Task: estimate the ωB97M-V//r²SCAN+rVV10 result for the reaction O-SiMe3* + Zr(NMe2)4 → O-Zr(NMe2)3* + SiMe3(NMe2) (inhibitor's displacement; following O-H* + SiMe3(NMe2) → O-SiMe3* + HNMe2; the grafted Si is bonded to one O of the surface) on α-cristobalite SiO₂(101) with single silanols (one OH per surface Si) at 4.9 per nm² (surface supercell of 1.63 nm²) (remark: not checked against measurements; other bonds change too).
Answer: reaction energy from separated reactants to separated products -2.11 eV and reaction energy from separated reactants to adsorbed products, before desorption -1.48 eV

Task: estimate the rev-vdW-DF2//r²SCAN+rVV10 result for the etch step *InCl + HCl(g) → *InCl-Cl + H (on 1 As) (HCl splitting its H-Cl bond; once the site has reacted with 1 HCl) on bare In0.5Ga0.5As(110) (1.46 nm² cell) (remark: not checked against measurements; other bonds change too; the alloy is an ordered stand-in; the product isn't quite the equation's).
Answer: energy change on forming the product from the separated reactants -0.94 eV

Task: estimate the RPBE//rev-vdW-DF2 result for the reaction H2* → 2 H* on Ir(211) precovered with 9.1 O per nm² (1.09 nm² cell) (remark: not checked against measurements; a pose with a barely broken bond is lower; an adsorbed state may be short-lived; the layer rearranges into a lower form than its reference; the layer has a lower arrangement that the search missed; the search may have missed a lower arrangement of the layer).
Answer: surface reaction energy ΔE, each adsorbate in its own cell -0.49 eV

Q: What does r²SCAN on r²SCAN+rVV10 geometries give for the reaction Si-O + CH3OH → Si-OCH3 + H-O of one molecule with one Si-O bond in phosphosilicate glass (PSG) with P:Si = 1:8 (Si₃₂P₄O₇₄ model) (mean of representative bonds, n = 3) (remark: the same calculation in r2SCAN+rVV10 missed its lab check on reaction energies; the glass is a bond-switching model)?
A: The product-state energy with the free molecule plus empty glass as the zero of energy (negative = more stable) is 0.99 eV.

Q: What does r²SCAN+rVV10//rev-vdW-DF2 give for the reaction HCHO* → CH2* + O* on Ru(0001) precovered with 1.3 hfac per nm² (1.59 nm² cell, hfac: hexafluoroacetylacetonate) (remark: not checked against measurements)?
A: The surface reaction energy ΔE, each adsorbate in its own cell is -1.39 eV.

Q: What does r²SCAN on r²SCAN+rVV10 geometries give for the reaction W-O + HCl → W-Cl + H-O of one molecule with one W-O bond in WO₃ glass (site selected as typical, W–O distance 1.93 Å, first shell of 6 O for the attacked W and 2 W for the leaving O, W–O–W = 109°) (remark: the same calculation in r2SCAN+rVV10 missed its lab check on reaction energies; a learned potential made the glass; its cells are open ones, with large voids; the search is unsure in glasses with a metal; the attacked bond doesn't fully break)?
A: The product-state energy with the free molecule plus empty glass as the zero of energy (negative = more stable) is 0.31 eV.

Task: estimate the RPBE//rev-vdW-DF2 result for the reaction Ni(tmeda)Cl2* → NiCl2* + tmeda* on Ni/Si-terminated NiSi(010) (axes b < a < c) (tmeda: tetramethylethylenediamine) (remark: this method puts whole depositions too far uphill; may be bound too weakly, as this method favours another spin; may include a sideways shift of the top layer, which this method favours).
Answer: surface reaction energy ΔE, each adsorbate in its own cell 0.08 eV

Task: estimate the optB88-vdW//rev-vdW-DF2 result for the reaction Cu(P(CH3)3)(acac)* → Cu(P(CH3)3)* + acac* on Al-terminated θ-CuAl2(001) precovered with 10.9 Al per nm² (1.83 nm² cell, acac: acetylacetonate) (remark: this method puts whole depositions too far uphill; the surface itself rearranges; an adsorbed state may be short-lived; it may split as it lands; the layer rearranges into a higher form than its reference, and a lower one may exist).
Answer: surface reaction energy ΔE, each adsorbate in its own cell -1.47 eV

Task: estimate the r²SCAN+rVV10//rev-vdW-DF2 result for SiH₂I₂* dissociation into SiH₂I* and I* on Si-terminated TaSi₂(10-12) with 7.9 preadsorbed Br atoms per nm² (A = 1.53 nm²) (remark: not checked against measurements; the surface itself rearranges; an adsorbed state may be short-lived; it may split as it lands; the layer rearranges into a higher form than its reference, and a lower one may exist; the layer has a lower arrangement that the search missed; may include a further rebuilding of the surface).
Answer: surface reaction energy ΔE, each adsorbate in its own cell 0.67 eV

Q: What does r²SCAN+rVV10 give for the etch step *OH + *OH → *O + H2O(g) (H2O forming from OH and a neighbouring OH; once the site has reacted with 2 HF) on pristine (110) facet of rutile-phase SnO₂ (in-plane cell area of 1.29 nm²) (remark: not checked against measurements; other bonds change too; sensitive to the slab's thickness; the initial surface may have a lower form)?
A: The reaction energy (to the separated products, at the best site found) is 2.29 eV.

Task: estimate the optB88-vdW//rev-vdW-DF2 result for the reaction Mo((CH3)3CN)(N(CH3)2)2* → Mo((CH3)3CN)(N(CH3)2)* + N(CH3)2* on Mo/Si-terminated tetragonal MoSi2(110) (remark: this method puts whole depositions too far uphill).
Answer: surface reaction energy ΔE, each adsorbate in its own cell 0.02 eV

Q: What does optB88-vdW//rev-vdW-DF2 give for decomposition of adsorbed HCOOH to adsorbed HCO and adsorbed OH on the Pt(111) surface (remark: not checked against measurements)?
A: The surface reaction energy ΔE, each adsorbate in its own cell is 0.67 eV.

Task: estimate the rev-vdW-DF2 result for the reaction CHCHC* → CHC* + CH* on Al/Cu-terminated η2-CuAl(001) (axes b < c < a) (remark: not checked against measurements).
Answer: surface reaction energy ΔE, each adsorbate in its own cell 0.50 eV

Task: estimate the optB88-vdW//rev-vdW-DF2 result for CH₂CH* → C₂H₂* + H* on the Al-terminated NiAl(100) surface (remark: not checked against measurements).
Answer: surface reaction energy ΔE, each adsorbate in its own cell -0.40 eV

Q: What does ωB97M-V//r²SCAN+rVV10 give for the ligand transfer O* + NbCl5 → O-NbCl4* + Cl*, which hands Cl to a top Al atom (originally bonded to 3 O) on bare a-Al₂O₃ (cell area 1.11 nm²) (remark: not checked against measurements; a halogen has also taken the site of a surface O; one patch of a glass that a learned potential made)?
A: The energy of reaction at the most stable site found, referenced to the separated reactants is -3.30 eV.

Q: What does r²SCAN+rVV10//rev-vdW-DF2 give for the reaction Mo(CH3NCH2)(N(CH3)2)* → Mo(N(CH3)2)* + CH3NCH2* on Si-terminated Mo5Si3(110) (remark: this method puts whole depositions too far uphill)?
A: The surface reaction energy ΔE, each adsorbate in its own cell is -0.32 eV.

Task: estimate the r²SCAN+rVV10 result for the etch step *TaOF + *F → TaOF2(g) (the Ta is an adatom, and takes F from the terrace) on Ta(110) + 3.3 F nm⁻² (terrace) (cell area 1.23 nm²) (remark: not checked against measurements; its electronic state is in doubt).
Answer: surface reaction energy before product desorption 0.89 eV

Task: estimate the rev-vdW-DF2 result for the reaction TiCpCl3* + SiI3* → TiCpCl2* + SiClI3* on Si/Ti-terminated Ti5Si3(0001) (remark: this method puts whole depositions too far uphill; the program warned about an electronic state; an adsorbate's ring lies on the surface, and has nearly left its metal; an adsorbed state has a lower form, perhaps behind a barrier; a pose with a barely broken bond is lower).
Answer: surface reaction energy ΔE, each adsorbate in its own cell 0.88 eV

Task: estimate the optB88-vdW//rev-vdW-DF2 result for COH(a) → OH(a) + C(a), RuAl(110), Al/Ru termination (remark: not checked against measurements).
Answer: surface reaction energy ΔE, each adsorbate in its own cell -0.53 eV

Task: estimate the optB88-vdW//rev-vdW-DF2 result for the splitting of surface-bound HI into hydrogen and iodine adatoms on the (110) face of molybdenum already carrying 2.9 (CH₃)₃CN per square nanometer (A = 1.75 nm²) (remark: not checked against measurements).
Answer: surface reaction energy ΔE, each adsorbate in its own cell -2.60 eV

Task: estimate the PBE0-D3(BJ) on r²SCAN+rVV10 geometries result for the reaction Al-O + HCl → Al-Cl + H-O of one molecule with one Al-O bond in Al₂SiO₅ glass (attack at the Al of one AlO4 unit, on a typical 1.75 Å bond whose leaving O is linked to 1 Si and 2 Al at 116° and 150° to it) (remark: the same calculation in r2SCAN+rVV10 missed its lab check on reaction energies; a learned potential made the glass; other bonds change too; the search is unsure in glasses with a metal; the attacked bond doesn't fully break).
Answer: product-state energy with the free molecule plus empty glass as the zero of energy (negative = more stable) 2.35 eV

Q: What does rev-vdW-DF2 give for the reaction Zr(CH2)* → Zr* + CH2* on Al-terminated D023-ZrAl3(110) (remark: this method puts whole depositions too far uphill)?
A: The surface reaction energy ΔE, each adsorbate in its own cell is 0.04 eV.

Q: What does r²SCAN on r²SCAN+rVV10 geometries give for the reaction Si-CH3 + CH3OH → Si-OCH3 + CH4 of one molecule with one Si-CH3 bond in organosilicate glass (SiCOH) with CH3/Si = 1 (Si₂₂C₂₂O₃₃H₆₆ model) (mean of representative bonds, n = 3) (remark: the same calculation in r2SCAN+rVV10 missed its lab check on reaction energies; the glass is a bond-switching model)?
A: The reaction energy (relative to the gas-phase molecule and pristine glass, by-product in the gas phase, negative if exothermic) is -1.19 eV.

Q: What does RPBE//r²SCAN+rVV10 give for the etch step I(g) → I (on its neighbour Si and a further Si), with the surface's Si-Si parted (the first reaction of I• near the Si-Si back bond of (*Si)2(*SiH)SiI) on Si(100)-(2×1) passivated with one H per dimer atom (two per dimer) (cell area 1.18 nm²) (remark: not checked against measurements; without the halogen atom's spin-orbit coupling)?
A: The energy of the product relative to the separated reactants is 0.19 eV.